Simulation summary

| compound | case | functional | remark | result |
|---|---|---|---|---|
| elementary step CH3C(CH2)C(CH2)CH2* → CH2C(CH2)C(CH2)CH2* + H* on the Ru/Si-terminated (110) surface of RuSi in the CsCl structure type | - | rev-vdW-DF2 | not checked against measurements | reaction energy at infinite separation of the adsorbed species 0.46 eV |
| elementary step AlH3F* + * → AlH3* + F* on Ru(0001) | - | RPBE//rev-vdW-DF2 | this method puts whole depositions too far uphill | reaction energy at infinite separation of the adsorbed species 2.00 eV |
| bare Cu(111) | reaction HfCp(NMe2)3 → C11H22HfN3* + H* (by C-H scission; HfCp(NMe2)3 = (cyclopentadienyl)tris(dimethylamido)hafnium) at a full inhibitor layer of 2,2,6,6-tetramethyl-3,5-heptanedione (enol) (bound by Hthd → C11H19O2* + ½ H2; 1.3 per nm²), less one molecule per cell,, 1.48 nm² cell | rev-vdW-DF2//r2SCAN+rVV10 | not checked against measurements; a product has no bond to the surface, and might desorb; the inhibitors move aside, over an unknown barrier | ΔE, separated reactants → adsorbed products -0.71 eV |
| surface reaction Ti(NH2)I_ads → TiI_ads + NH2_ads at the N/Ti-terminated (100) surface of TiN | - | optB88-vdW//rev-vdW-DF2 | this method puts whole depositions too far uphill | reaction energy at infinite separation of the adsorbed species 1.84 eV |
| bond scission in CH2CC* giving CH2* and C2* on C49-TiSi2(021) terminated by Si atoms (lattice constants a < c < b) | - | r2SCAN+rVV10//rev-vdW-DF2 | not checked against measurements | reaction energy at infinite separation of the adsorbed species 0.26 eV |
| the reaction Ti(N(CH3)2)2* → Ti(N(CH3)2)* + N(CH3)2* on Al-terminated Al3Ti(110) | - | RPBE//rev-vdW-DF2 | this method puts whole depositions too far uphill; the program warned about an electronic state | reaction energy at infinite separation of the adsorbed species 0.59 eV |
| the reaction Ta(cyclo[CCHCHCHCH])(Cp)* → Ta(Cp)* + cyclo[CCHCHCHCH]* on Si-terminated TaSi2(10-12) | - | r2SCAN+rVV10//rev-vdW-DF2 | this method puts whole depositions too far uphill | reaction energy at infinite separation of the adsorbed species -0.45 eV |
| reaction CH3CH* + O* → CH2CH* + OH* on the Ni(111) surface | - | rev-vdW-DF2 | not checked against measurements | reaction energy at infinite separation of the adsorbed species 0.16 eV |
| elementary step SiHF3* + * → SiHF2* + F* on Rh(211) | - | r2SCAN+rVV10//rev-vdW-DF2 | not checked against measurements; the slab's lower magnetic state isn't used | reaction energy at infinite separation of the adsorbed species -0.02 eV |
| amorphous Al2O3 with 7.2 OH/nm² | reaction [C5H7O2]* + Ru(tmm)(CO)3 → [C5H7O2]Ru(tmm)(CO)2* + CO (Ru(tmm)(CO)3 = tricarbonyl(trimethylenemethane)ruthenium) at a full inhibitor layer of acetylacetone (enol) (bound by Hacac + OH* → C5H7O2* + H2O; 3.6 per nm²), 1.11 nm² surface unit cell | r2SCAN+rVV10 | not checked against measurements; one patch of a glass that a learned potential made; the slab has a lower form | ΔE, separated reactants → adsorbed products 1.06 eV; overall energy change of reaction from isolated reactants to isolated products 1.08 eV |
| 4H-SiC(0001) with each outermost Si atom capped by a single OH | reaction O-H* + Hf(NMe2)4 → O-Hf(NMe2)3* + HNMe2 (with further changes of bonds; Hf(NMe2)4 = tetrakis(dimethylamido)hafnium), 0.98 nm² surface unit cell | HSE06-D3(BJ)//r2SCAN+rVV10 | not checked against measurements; includes a surface proton's move; on the hexagonally stacked one of this polytype's two terraces; other bonds change too | ΔE, separated reactants → adsorbed products -1.29 eV; overall energy change of reaction from isolated reactants to isolated products -1.21 eV; E_des of the gaseous product 0.07 eV |
| unpassivated Mo(110) surface | reaction TiCl3* → TiCl2* + Cl* (further dissociation; following TiCl4 → TiCl3* + Cl*; the grafted Ti is bonded to three Mo of the surface), surface cell area 1.12 nm² | rev-vdW-DF2//r2SCAN+rVV10 | not checked against measurements | reaction energy, E(products) − E(reactants) -0.05 eV; reaction energy to the product at the most stable site found -0.26 eV |
| cleavage of chlorine from surface-bound AlCl3I, with AlCl2I and Cl both staying adsorbed, on Al3Ta(110) terminated by aluminum | - | optB88-vdW//rev-vdW-DF2 | this method puts whole depositions too far uphill | reaction energy at infinite separation of the adsorbed species -0.73 eV |
| amorphous SiO2 with 4.1 OH/nm² | reaction Ru(C6H6)(chd) → Ru(C6H6)* + chd (Ru(C6H6)(chd) = (benzene)(1,3-cyclohexadiene)ruthenium) at a full inhibitor layer of (dimethylamino)trimethylsilane (bound by SiMe3(NMe2) + H* → SiC3H9* + C2H7N; 2.8 per nm²), 1.45 nm² surface unit cell | HSE06-D3(BJ)//r2SCAN+rVV10 | not checked against measurements; a spectator ligand has slipped on or left its metal; one patch of a glass that a learned potential made; the slab has a lower form | overall energy change of reaction from isolated reactants to isolated products 3.39 eV |
| CH2CHCCH* → CH2CHCC* + H* step on the Si-terminated PtSi(011) slab (axes b < a < c) | - | optB88-vdW//rev-vdW-DF2 | not checked against measurements; the surface itself rearranges | reaction energy at infinite separation of the adsorbed species 0.68 eV |
| HN(CH3)2* dissociation to CH3NHCH2* + H* on Si-terminated RhSi(011), a MnP-type structure indexed with b < a < c | - | optB88-vdW//rev-vdW-DF2 | not checked against measurements | reaction energy at infinite separation of the adsorbed species 0.54 eV |
| amorphous HfO2 with 6.7 OH/nm² | reaction HfCl4 → HfCl3* + Cl* at a full inhibitor layer of trimethoxy(phenyl)silane (bound by SiPh(OMe)3 + H* → SiC8H11O2* + CH4O; 2.5 per nm²), 1.19 nm² surface unit cell | optB88-vdW//r2SCAN+rVV10 | not checked against measurements; one patch of a glass that a learned potential made | ΔE, separated reactants → adsorbed products 0.50 eV |
| (110)-oriented Si with an otherwise H-saturated surface | reaction SiH2CH3* + H* → SiH2* + CH4(g) (elimination from an adsorbed fragment; the group's CH3 leaves with the other site's H) at two bonded surface atoms (Ge-SiH2CH3 and Ge-H), 1.25 nm² surface cell | HSE06-D3(BJ)//r2SCAN+rVV10 | not checked against measurements; the path's product lies well above the lowest | energy of reaction including desorption of the gaseous product 1.86 eV; reaction energy (to the adsorbed products, before desorption) 1.71 eV; E_des of the gas-phase product 0.15 eV |
| amorphous phosphosilicate with a 1:8 phosphorus-to-silicon atom ratio (represented by Si32P4O74) | reaction P-O + HF → P-F + H-O of one molecule with one P-O bond, mean of representative bonds, n = 3 | r2SCAN+rVV10 | this method missed its lab check on reaction energies; the glass is a bond-switching model | reaction energy relative to the gas-phase molecule and the pristine glass (negative = exothermic) -0.17 eV |
| a-Si3N4 with an areal density of 4.3 per nm² for NH2 and 4.3 per nm² for NH | reaction Mo(PhEt)2 → Mo(PhEt)* + PhEt (Mo(PhEt)2 = bis(ethylbenzene)molybdenum), 1.16 nm² surface unit cell | r2SCAN+rVV10 | not checked against measurements; a structure isn't fully relaxed; its edge-sharing tetrahedra may be unusually reactive; one patch of a glass that a learned potential made; the slab has a lower form | overall energy change of reaction from isolated reactants to isolated products 1.03 eV |
| breakdown of CHC already adsorbed on Al/Ir-terminated IrAl(110) into CH* and adsorbed C | - | rev-vdW-DF2 | not checked against measurements | reaction energy at infinite separation of the adsorbed species 1.00 eV |
| SiBrCH3(ads) → SiCH3(ads) + Br(ads) on Si-terminated tetragonal MoSi2(112) | - | optB88-vdW//rev-vdW-DF2 | not checked against measurements; the surface itself rearranges | reaction energy at infinite separation of the adsorbed species -0.22 eV |
| SiCl3CH3* → SiCl2CH3* + Cl* step on the Si-terminated IrSi(011) slab (axes b < a < c) | - | RPBE//rev-vdW-DF2 | not checked against measurements | reaction energy at infinite separation of the adsorbed species -1.20 eV |
| clean (110) facet of W | reaction HfCp2Me2 → Hf(C5H5)2Me* + Me* (HfCp2Me2 = bis(cyclopentadienyl)dimethylhafnium) at a full inhibitor layer of trimethoxy(propyl)silane (bound by Si(nPr)(OMe)3 → SiC5H13O2* + CH2O* + ½ H2; 2.0 per nm²), less one molecule per cell,, 1.48 nm² surface unit cell | optB88-vdW//r2SCAN+rVV10 | not checked against measurements; the reference layer relaxed to a lower form | ΔE, separated reactants → adsorbed products -0.66 eV |
| the reaction CH2CH(CH)O* → CH2CHO* + CH* on Ir(111) | - | r2SCAN+rVV10//rev-vdW-DF2 | not checked against measurements | reaction energy at infinite separation of the adsorbed species -1.27 eV |
| Si(111) terminated with one H per outermost Si atom | etch step (*Si)2SiCl2 + Cl(g) → (*Si)SiCl3 + *Si• (Cl• breaking the Si-Si back bond; once the site has reacted with 1 HCl), surface unit cell of 1.15 nm² | RPBE//r2SCAN+rVV10 | not checked against measurements; the path was followed in a higher electronic state; without the halogen atom's spin-orbit coupling | energy of reaction, separated reactants to product -1.41 eV |
| Al(CH3)3Cl* → Al(CH3)2Cl* + CH3* on the Al-terminated γ-TiAl (110) surface | - | rev-vdW-DF2 | this method puts whole depositions too far uphill | reaction energy at infinite separation of the adsorbed species -0.48 eV |
| reaction Ti(N(CH3)2)* → Ti* + N(CH3)2* on Si-terminated TiSi(210) (axes b < c < a) | - | optB88-vdW//rev-vdW-DF2 | this method puts whole depositions too far uphill | reaction energy at infinite separation of the adsorbed species 0.92 eV |
| the reaction COOH* → CO2* + H* on Al/Co-terminated CoAl(110) | - | rev-vdW-DF2 | not checked against measurements | reaction energy at infinite separation of the adsorbed species -0.52 eV |
| cleavage of hydrogen from surface-bound C2H5, with C2H4 and H both staying adsorbed, on CoSi2(111) terminated by silicon | - | rev-vdW-DF2 | not checked against measurements | reaction energy at infinite separation of the adsorbed species 0.51 eV |
| Ta(NH)Br5* → Ta(HBr)NBr4* on the N-terminated ε-TaN(10-11) surface | - | rev-vdW-DF2 | this method puts whole depositions too far uphill | reaction energy at infinite separation of the adsorbed species 1.09 eV |
| formation of Mo(CO)2* and N* from MoN(CO)2* on the Mo/N-terminated β-Mo2N(001) slab | - | RPBE//rev-vdW-DF2 | this method puts whole depositions too far uphill; the surface itself rearranges | reaction energy at infinite separation of the adsorbed species -0.38 eV |